Computed values

* a Ge dangling bond (backed by two O and one Ge) with added F near the interface of GeO2 on Ge(001) (model 2), 1.2 Å into the amorphous GeO2 from interface 1: r2SCAN (remark: one site in one model; shallow levels aren't counted; a lower structure may be missing) most stable charge state over the full Ge bandgap 0.00 e
* a Ge dangling bond (backed by two Ge and one O) with P in place of the Ge near the interface of Al2O3 on Ge(001), 0.8 Å into the Ge from interface 1, the upper (001) face of Ge against Al2O3: HSE06 (remark: one site in one model; shallow levels aren't counted) most stable charge state over the full Ge bandgap 0.00 e